With PBE, we obtain for ordered Cd$_{0.5}$Zn$_{0.5}$Te in I$\bar{4}$2d, no. 122 (remark: doubtful: it includes the strain energy of another functional's geometry) a ΔE$_f$ of -0.44 eV atom⁻¹.

Calculations on Ag2Cu2NiPdSn2 in Pm (1 + 1 superlattice) with r2SCAN (remark: doubtful: it includes the strain energy of another functional's geometry) yield a ΔE$_f$ of -0.01 eV atom⁻¹.

Calculations on B1 HfN with PBEsol yield an electronic DOS in a window of about ±0.4 eV centered on the Fermi energy of 0.294 states/eV per atom.

Calculations on chalcopyrite AlAgSe$_2$ in I$\bar{4}$2d, no. 122 with LDA (remark: doubtful: it includes the strain energy of another functional's geometry) yield a ΔE$_f$ of -0.55 eV atom⁻¹.

Calculations on ScVAlAs in Pmn21 with PBEsol yield a volume per atom of 16.3 Å³/atom.

With r2SCAN, we obtain for a sheet of NbOS (two layers, turned 180°, O over S) a computed VBM–CBM gap of 0.00 eV.

Calculations on NiPtFe2 in P4/mmm (3 + 3 superlattice) with LDA (VWN) yield a magnetic moment of 1.61 Bohr magnetons per atom.

With PET-OMAD-S+D3(BJ) (machine-learned potential), we obtain for a sheet of InBiSeTe$_2$ (180°-twisted bilayer, Te-on-Se stacking) an interlayer binding energy of the bilayer of 0.665 J/m^2.